First-principles data

compound & symmetry & functional & cell volume per atom [Å3/atom] \\
\hline
LiAgNpBr₆ & P3̄1c, no. 163 & r2SCAN+rVV10 & 28.6 \\